crystal & symmetry & system & method & remark & result \\
\hline
P3 S1 Sc8 Te3 & R$\bar{3}$m & neutral P$_{\mathrm{i}}$, 30-atom supercell & DFT (r2SCAN) & - & electronic density of states near the Fermi level (within about 0.4 eV) 0.455 states/eV per atom \\
Y3Pd2In3 & P31m & - & AM05 & - & electronic density of states near the Fermi level (within about 0.4 eV) 0.602 states/eV per atom \\
zirconium diselenide & P4/nmm & As$_{\mathrm{Se}}$ (8-fold site), 1/16 substitution & DFT-PBEsol & doubtful: it relaxed to a cell whose proportions differ from the given one's by over 8% & electronic density of states near the Fermi level (within about 0.4 eV) 0.537 states/eV per atom \\
Ni1 Ru1 Si1 & P3m1 & Pt$_{\mathrm{Ru}}$ (next to 5 Ni, 3 Ru and 6 Si), doped with 25% platinum & DFT (r2SCAN) & - & electronic density of states near the Fermi level (within about 0.4 eV) 0.530 states/eV per atom \\
6H-barium ruthenate & P6$_{3}$/mmc & - & BEEF-vdW & - & electronic density of states near the Fermi level (within about 0.4 eV) 0.681 states/eV per atom \\
TiAl3-type VPd$_{3}$ & - & - & DFT (r2SCAN) & - & electronic density of states near the Fermi level (within about 0.4 eV) 0.880 states/eV per atom; spin polarization near the Fermi level 36.72 %; maximum local spin moment 1.368 μ_B \\
La2Cu3PtGe4 & P-4m2 & neutral La vacancy, 30-atom cell & SG4 & - & electronic density of states near the Fermi level (within about 0.4 eV) 0.490 states/eV per atom \\
Ga1 In8 Pt3 & Pm$\bar{3}$m & - & DFT-PBEsol & - & electronic density of states near the Fermi level (within about 0.4 eV) 0.337 states/eV per atom \\
Br2 Cl4 Rb2 V1 & I4/mmm & - & DFT-PBEsol & - & electronic density of states near the Fermi level (within about 0.4 eV) 0.441 states/eV per atom; spin polarization near the Fermi level 99.11 %; maximum local spin moment 0.979 μ_B \\
Ag12 In3 Sn1 & Fmmm & neutral Ag$_{\mathrm{In}}$ (site 1 of 2), 32-atom supercell & BEEF-vdW & - & electronic density of states near the Fermi level (within about 0.4 eV) 0.316 states/eV per atom \\
L12 Fe$_{3}$Pt & Pm$\bar{3}$m & Au$_{\mathrm{Pt}}$, 1/8 substitution & hybrid DFT (HSE06) & doubtful: the cells may be in different spin or electronic states, so their differences needn't come from the stated change & electronic density of states near the Fermi level (within about 0.4 eV) 0.304 states/eV per atom; spin polarization near the Fermi level -40.90 %; net spin magnetisation per cell 77.41 μ_B; maximum local spin moment 3.267 μ_B \\
B2 TiCo & Pm$\bar{3}$m & Sc$_{\mathrm{Ti}}$, 1/16 substitution & DFT-PBEsol & - & electronic density of states near the Fermi level (within about 0.4 eV) 1.091 states/eV per atom; spin polarization near the Fermi level 11.56 %; net spin magnetisation per cell 11.05 μ_B; maximum local spin moment 0.775 μ_B \\
Hf1 N3 Zr2 & P$\bar{6}$m2 & neutral V$_{\mathrm{Zr}}$ (site 3 of 3), 48-atom supercell & hybrid DFT (HSE06) & - & electronic density of states near the Fermi level (within about 0.4 eV) 0.208 states/eV per atom \\
Hf5Te4 & I4/m & Pt substituting for Hf (12-fold site), 4% Pt & r2SCAN-L & - & electronic density of states near the Fermi level (within about 0.4 eV) 0.576 states/eV per atom \\
Co1 Ni5 Pt6 & P4/mmm & neutral V$_{\mathrm{Ni}}$ (site 3 of 3), 48-atom supercell & DFT (r2SCAN) & - & electronic density of states near the Fermi level (within about 0.4 eV) 0.946 states/eV per atom; spin polarization near the Fermi level -59.30 %; net spin magnetisation per cell 35.37 μ_B; maximum local spin moment 2.314 μ_B \\
RuB2 & Pmmn & O substituting for B, 1 in 16 & DFT-PBEsol & - & electronic density of states near the Fermi level (within about 0.4 eV) 0.244 states/eV per atom \\